Computed values

PET-MAD-S 1.6 (machine-learned potential) gives Ge2BiSc3Te8 (Pm) (remark: doubtful: it includes the strain energy of another functional's geometry) an energy of formation of -0.8 eV per atom.

DFT (PBEsol) gives Ti₂Co₂Hf₃Si₅ (Pmm2) an energy of formation of -0.3 eV per atom.

r²SCAN+D3(BJ) predicts that Ga₄CdSb₄Se (Cm) (remark: doubtful: it includes the strain energy of another functional's geometry) has an energy of formation of -0.3 eV per atom.

SevenNet-l3i5+D3(BJ) (machine-learned potential) predicts that AgSr₂O₂I (R3̄m) has an energy of formation of -2.0 eV per atom.

hybrid DFT (HSE06) gives Al₂Cu₂SeTe₃ (C2) (remark: doubtful: it includes the strain energy of another functional's geometry) an energy of formation of -0.6 eV per atom.

DFT (r2SCAN) gives GaHf₂N (P6₃/mmc) an energy of formation of -1.2 eV per atom.

DFT (PBEsol) gives CoNi2Al (P4/mmm) an energy of formation of -0.3 eV per atom.

r²SCAN-L predicts that NbPt (Pm-3m) has an energy of formation of -0.3 eV per atom.